Crystal; System; Functional; Remark; Thermochemical threshold energy at 0 K [eV]
gas-phase dissociative ionization e⁻ + Ru(EtCp)Et(CO)2 → Ru(EtCp)Et(CO) + CO⁺ + 2 e⁻; -; B2GP-PLYP-D3(BJ)//ωB97X-D3(BJ); not checked against measurements; 15.69
the gas-phase dissociative ionization e⁻ + Si(iPr)4 → Si(iPr)3⁺ + iPr + 2 e⁻; -; ωB97M-V//ωB97X-D3(BJ); not checked against measurements; 9.30
the gas-phase ion-pair formation e⁻ + CoF2(OH) → CoF2⁺ + OH⁻ + e⁻; -; B2GP-PLYP-D3(BJ)//ωB97X-D3(BJ); not checked against measurements; 11.49
the gas-phase ion-pair formation e⁻ + nPrOH → CH2CH2OH⁺ (rearranged) + CH3⁻ + e⁻; parent molecule: 1-propanol; r2SCAN-D4//ωB97X-D3(BJ); not checked against measurements; 10.01
gas-phase dissociative ionization e⁻ + InH3(PMe3) → InH2(PMe3) + H⁺ + 2 e⁻; -; r2SCAN-D4//ωB97X-D3(BJ); not checked against measurements; 16.61
ion-pair dissociation channel e⁻ + P2H4 → PH2⁻ + PH2⁺ + e⁻ (gas phase); parent molecule: diphosphane; PBE0-D3(BJ)//ωB97X-D3(BJ); not checked against measurements; 11.26
gas-phase dissociative electron attachment e⁻ + HNEtMe → C2H5 + NHMe⁻; parent molecule: ethylmethylamine; PBE0-D3(BJ)//ωB97X-D3(BJ); not checked against measurements; 3.04
gas-phase dissociative electron attachment e⁻ + EtSH → CH2CH2SH⁻ (as loosely held pieces) + H; parent molecule: ethanethiol; CCSD(T)//ωB97X-D3(BJ); not checked against measurements; 2.16